First-principles data

According to r2SCAN+rVV10, the reaction Hf* + TaF5(g) → [1 Ta in Hf's place, with 1 F adsorbed]* + HfF4(g) at a top Hf atom (originally bonded to 6 O) on bare ($\bar{1}$11) surface of monoclinic HfO$_2$ (1.31 nm² supercell) (remark: not checked against measurements) has a reaction energy ΔE of the surface conversion of -0.62 eV.

At the rev-vdW-DF2//r2SCAN+rVV10 level, the reaction Cu* + AlCl3(g) → [1 Al in Cu's place, with 2 Cl adsorbed]* + CuCl(g) at a top Cu atom (originally bonded to 1 O) on clean Cu$_2$O(111) (1.24 nm² supercell) (remark: not checked against measurements; a state may be metastable) shows a reaction energy ΔE of the surface conversion of -1.04 eV.

At the r2SCAN+rVV10 level, the reaction Al* + BCl3(g) → [1 B in Al's place]* + AlCl3(g) at a top Al atom (originally bonded to 3 O) on bare amorphous Al2O3 (1.11 nm² cell) (remark: not checked against measurements; one patch of a glass that a learned potential made) shows a reaction energy ΔE of the surface conversion of -1.39 eV.

At the RPBE//r2SCAN+rVV10 level, the reaction Y* + ZrCl4(g) → [1 Zr in Y's place, with 1 Cl adsorbed]* + YCl3(g) at a top Y atom (originally bonded to 5 O) on clean bixbyite Y$_2$O$_3$(111) (1.94 nm² supercell) (remark: not checked against measurements) shows a reaction energy ΔE of the surface conversion of -1.56 eV.

At the r2SCAN+rVV10 level, the reaction Cu* + AlCl3(g) → [1 Al in Cu's place, with 1 Cl adsorbed]* + CuCl2(g) at a top Cu atom (originally bonded to 3 O) on bare CuO(111) (1.39 nm² cell) (remark: not checked against measurements; a lower magnetic state may exist; r2SCAN+rVV10 distorts this crystal's cell) shows a reaction energy ΔE of the surface conversion of -0.89 eV.

At the ωB97M-V//r2SCAN+rVV10 level, the reaction Zn* + Al(CH3)3(g) → [1 Al in Zn's place, with 1 CH3 adsorbed]* + Zn(CH3)2(g) at a top Zn atom (originally bonded to 3 O) on clean w-ZnO(10$\bar{1}$0) (1.34 nm² supercell) (remark: not checked against measurements) shows a reaction energy ΔE of the surface conversion of -2.82 eV.

According to rev-vdW-DF2//r2SCAN+rVV10, the reaction La* + NbF5(g) → [1 Nb in La's place, with 2 F adsorbed]* + LaF3(g) at a top La atom (originally bonded to 6 O) on La$_2$O$_3$(0001) (hexagonal, bare surface) (1.20 nm² supercell) (remark: not checked against measurements) has a reaction energy ΔE of the surface conversion of -1.80 eV.

According to RPBE//r2SCAN+rVV10, the reaction Ni* + SiF4(g) → [1 Si in Ni's place, with 2 F adsorbed]* + NiF2(g) at a top Ni atom (originally bonded to 5 O) on clean NiO(100) (1.38 nm² supercell) (remark: not checked against measurements) has a reaction energy ΔE of the surface conversion of 2.57 eV.

According to rev-vdW-DF2//r2SCAN+rVV10, the reaction In* + TiF4(g) → [1 Ti in In's place, with 1 F adsorbed]* + InF3(g) at a top In atom (originally bonded to 5 O) on bare bixbyite In2O3(111) (1.78 nm² cell) (remark: not checked against measurements) has a reaction energy ΔE of the surface conversion of 1.46 eV.

According to rev-vdW-DF2//r2SCAN+rVV10, the reaction Sn* + 2 AlCl3(g) → [2 Al in Sn's place, with 2 Cl adsorbed]* + SnCl4(g) at a top Sn atom (originally bonded to 5 O) on bare rutile SnO2(110) (1.29 nm² cell) (remark: not checked against measurements; sensitive to the slab's thickness; the new atom lies far from the old one's site) has a reaction energy ΔE of the surface conversion of -4.49 eV.

At the ωB97M-V//r2SCAN+rVV10 level, the reaction Sc* + Al(CH3)3(g) → [1 Al in Sc's place]* + Sc(CH3)3(g) at a top Sc atom (originally bonded to 5 O) on clean bixbyite Sc$_2$O$_3$(111) (1.67 nm² supercell) (remark: not checked against measurements) shows a reaction energy ΔE of the surface conversion of 3.00 eV.

According to RPBE//r2SCAN+rVV10, the reaction Mg* + SiF4(g) → [1 Si in Mg's place, with 2 F adsorbed]* + MgF2(g) at a top Mg atom (originally bonded to 5 O) on clean MgO(100) (1.41 nm² supercell) (remark: not checked against measurements) has a reaction energy ΔE of the surface conversion of 2.30 eV.

According to ωB97M-V//r2SCAN+rVV10, the reaction Ti* + SiF4(g) → [1 Si in Ti's place]* + TiF4(g) at a top Ti atom (originally bonded to 5 O) on clean (110) facet of rutile-structured TiO$_2$ (1.15 nm² supercell) (remark: not checked against measurements; sensitive to the slab's thickness) has a reaction energy ΔE of the surface conversion of 1.12 eV.